{"formula": "tetragonal CuAlGeS₄", "sg": "I-4", "xc": "DFT-HSE06", "theoretical Eg [eV]": 2.73}
{"formula": "orthorhombic K₃TaO₄", "sg": "Pmn2₁", "xc": "GW (G0W0 from r²SCAN)", "theoretical Eg [eV]": 6.29}
{"formula": "orthorhombic Zn₂NCl", "sg": "Pna2₁", "xc": "r²SCAN+rVV10", "theoretical Kane energy at the minimum direct band gap [eV]": 3.07}
{"formula": "hexagonal La₂Ni₂I", "sg": "P6₃/mmc", "xc": "DFT-PBEsol", "magnetization M [Bohr magnetons per atom]": 0.00}
{"formula": "orthorhombic Mg₂IrB₂", "sg": "Immm", "xc": "DFT-r2SCAN", "atomic volume [Å³ per atom]": 12.1}
{"formula": "cubic Cr₆IrSi", "sg": "Pm-3", "case": "NSP calculation", "xc": "DFT-r2SCAN", "atomic volume [Å³ per atom]": 11.8}
{"formula": "monoclinic Ba₃CaTi₄O₁₂", "sg": "Cm", "xc": "DFT-HSE06", "theoretical Eg^dir [eV]": 3.49}
{"formula": "tetragonal SrMg₂Zn₂", "sg": "I4/mmm", "xc": "DFT-PBEsol", "theoretical Eg [eV]": 0.00}